formula  symmetry  method  bulk modulus [GPa]
IrNi3Si4  R3  PET-OMat-S (machine-learned potential)  197